Computed values

crystal & case & method & remark & result \\
\hline
O vacancy with added F near the interface of amorphous SiO$_2$ on monolayer MoS$_2$ & in the amorphous SiO$_2$, 1.8 Å away from interface 1 & HSE06+D3(BJ) & one site in one model & net spin magnetic moment in charge state 0 1 Bohr magnetons; closest-neighbor bond length of the F atom, to Si, charge state 0 1.578 Å; intrinsic atomic orbital (IAO) partial charge of F in charge state 0 -0.54 e; largest atomic Hirshfeld spin population, on Si, charge state 0 0.61 Bohr magnetons \\
titanium adatom defect on an unsupported 2H-WSe$_2$ monolayer with 4% in-plane biaxial tensile strain & - & HSE06 & the same atoms are lower as another defect; the spin is unsure; a carrier spreads over the cell; such sites, shapes and spins missed their lab check & M$_{tot}$ (spin only, q = 0) 2 Bohr magnetons \\
Si dangling bond (backed by three O) with added SH near the interface of SiO2 on Si0.75Ge0.25(001) strained to Si & in the amorphous SiO$_2$, 3.6 Å away from interface 2 & HSE06 & one site in one model; its depth differs with its charge & net spin magnetic moment in charge state 0 0.00 Bohr magnetons \\
O vacancy near the interface of nitrided SiO2 on 4H-SiC(11-20) & within a-SiO$_2$, 2.6 Å beyond interface 1, first shell of 2 Si & HSE06 & one site in one model; a charge may be bound only by the small cell & net spin magnetic moment in charge state +1 1 Bohr magnetons; shortest distance between Si atoms on opposite sides of the vacancy, charge state +1 3.77 Å; largest atomic Hirshfeld spin population, on Si, charge state +1 0.66 Bohr magnetons \\
interstitial H near the interfaces of HfO$_2$ over SiO$_2$ on Si(001) & SiO$_2$ on the top face of Si(001), in the amorphous SiO$_2$ 1.4 Å from interface 1, 2-fold Si-coordinated at charge +1, 1-fold at charge -1 & HSE06 & one site in one model; its rebonding leaves an atom further out short of a bond & net spin magnetic moment in charge state -1 0.00 Bohr magnetons; closest-neighbor bond length of the H atom, to Si, charge state -1 1.497 Å; intrinsic atomic orbital (IAO) partial charge of H in charge state -1 -0.19 e \\
Ge monovacancy in the vicinity of the Si$_{0.5}$Ge$_{0.5}$(001)/SiO$_2$ interface with Si$_{0.5}$Ge$_{0.5}$ epitaxially strained to Si & at a depth of 2.0 Å in the Si$_{0.5}$Ge$_{0.5}$ from interface 2, with 1 Ge + 3 Si as nearest neighbors & HSE06 & one site in one model; the defect moves or rebonds away from this site & net spin magnetic moment in charge state +2 0.00 Bohr magnetons; min. Si-Ge distance across vacancy (charge state +2) 2.35 Å \\
Mg on B's site beside a vacancy of N in free-standing monolayer h-BN & - & HSE06 & such sites, shapes and spins missed their lab check & M$_{tot}$ (spin only, q = +1) 1 Bohr magnetons; nearest-neighbor distance of the Mg atom (to N) in the +1 charge state 1.94 Å; q$_{Bader}$(Mg), charge state +1 1.67 e; M$_{tot}$ (spin only, q = 0) 0.0 Bohr magnetons; nearest-neighbor distance of the Mg atom (to N) in the 0 charge state 1.89 Å; q$_{Bader}$(Mg), charge state 0 1.66 e \\
substitutional P on the Si sublattice with added H, close to the interface of SiO$_2$ on Si(001) (model 3) & in the silicon, 0.3 Å away from interface 1 & HSE06 & one site in one model; the passivant doesn't stay bonded at the defect & net spin magnetic moment in charge state +2 0.00 Bohr magnetons \\
C on O's site with added H near the interface of amorphous Al2O3 on β-Ga2O3(-201) & 3.4 Å into the β-Ga2O3 from interface 1 & HSE06 & one site in one model; the passivant doesn't stay bonded at the defect & net spin magnetic moment in charge state +4 1 Bohr magnetons; largest atomic Hirshfeld spin population, on C, charge state +4 0.49 Bohr magnetons \\
N occupying a lattice site of Ge with additional H near the interface between a film of GeO$_2$ and its Ge(001) substrate & in the germanium, 4.0 Å away from interface 1 & HSE06 & one site in one model & net spin magnetic moment in charge state -1 1 Bohr magnetons; largest atomic Hirshfeld spin population, on Ge, charge state -1 0.14 Bohr magnetons \\
N dangling bond (backed by three Ga) with added OH near the interface of Si3N4 on the polar faces of GaN & at a depth of 1.0 Å in GaN, measured from interface 2 between its N face (000$\bar{1}$) and Si$_3$N$_4$ & HSE06 & one site in one model; its depth differs with its charge & net spin magnetic moment in charge state +1 1 Bohr magnetons; largest atomic Hirshfeld spin population, on N, charge state +1 0.73 Bohr magnetons \\
N-on-O substitutional defect near the amorphous Al$_2$O$_3$/amorphous InGaZnO$_4$ heterointerface & within a-Al$_2$O$_3$, 5.2 Å beyond interface 2, first shell of 3 Al & HSE06 & one site in one model & net spin magnetic moment in charge state +3 0.00 Bohr magnetons; closest-neighbor bond length of the N atom, to O, charge state +3 1.392 Å; intrinsic atomic orbital (IAO) partial charge of N in charge state +3 -0.18 e \\